DFT results

orthorhombic nickel silicide (Ni₅Si) in Pmmn, #59, (001) slab, thickness t = 9.8 Å; WC; work function: 4.32 eV
monoclinic TaSiC₂ in Cm, #8; GGA-PBEsol; density of states within about 0.2 eV of the Fermi level: 0.336 states/eV per atom
cubic Ni₃In₇ intermetallic in Im3̄m, #229, Mg_In center (4-fold site), substitution level 1/28; r2SCAN meta-GGA; density of states within about 0.4 eV of the Fermi level: 0.303 states/eV per atom
K2Ni3S4 in Fddd, (010) surface, 5.0 Å film; r2SCAN meta-GGA; net magnetic moment: 0.22 μB per atom
Mg3Cd5Te8 in Pm, Bi substituting for Te (site 4 of 8), 1 in 16; GGA-PBEsol; substitution energy: 2.17 eV
Ta8V3Mo in I4mm; optB88-vdW (remark: doubtful: it includes the strain energy of another functional's geometry); formation energy: -0.01 eV per atom
Sc5ZrAu4 in P4/mmm, (110) surface, 9.4 Å film; HSE06 hybrid DFT; work function: 3.57 eV
chalcopyrite CdGeAs2 in I-42d, Bi substituting for Cd, 1 in 8; PET-OMAD-S (machine-learned potential); substitution energy: 1.30 eV